We ran PBEsol on Si: silicon with 1 Ge and 1 Sb added, and 3 Si removed, in charge state −1, structure 6719ea and found that its energy change from the start is -0.64 eV.